Simulation summary

PdAuCuSn2 (P3m1) by r2SCAN → a 4.422 Å, c-axis length 5.569 Å, density 10.64 g/cc, mean NN distance 2.682 Å, shortest interatomic distance 2.600 Å
AlCoIrHf (I-4m2) by SevenNet-0 (machine-learned potential) → bulk modulus K 189 GPa
ZrHf2S4Se2 (Cm), two-dimensional crystal, 2 layers thick by r2SCAN+rVV10 (remark: doubtful) → E_vac − E_VBM 6.2 eV
NiRuY2 (Fm-3m), (1 1 0) slab, film 9.5 angstroms in thickness by PBEsol → surface energy γ 1.5 J/m^2
ZrHfN (P2/m) by PBEsol → volume 16 Å3/atom
Al4CuMo (P4/mmm), (1 0 1) slab, film 16.9 angstroms in thickness by r2SCAN+SOC → DOS near E_F (about ±0.2 eV) 0.549 states/eV per atom
CaHg2 (P6/mmm), (11-20) surface, 9.8 Å film by HSE06 (remark: doubtful: it includes the strain energy of another functional's geometry) → surface energy γ 0.7 J/m^2
Ti2Hf3C2N3 (Imm2), neutral V_Ti (next to 4 C and 2 N), 50-atom supercell by r2SCAN → DOS near E_F (about ±0.4 eV) 0.247 states/eV per atom